Computed values

HfNbCSn (P-3m1)
functional: GGA-PBEsol
density of states within about 0.2 eV of the Fermi level: 0.354 states/eV per atom